DFT results

B2GP-PLYP-D3(BJ)//ωB97X-D3(BJ) gives the splitting of a free PH2(SH) molecule into neutral PH(SH) and H fragments (remark: not checked against measurements) a bond dissociation energy at 0 K of 3.09 eV.